Calculated properties

ZrNiInSe3 (Cmcm, orthorhombic) | r2SCAN+rVV10 | near-Fermi-level density of states (DOS, window half-width ≈ 0.4 eV) 0.543 states/eV per atom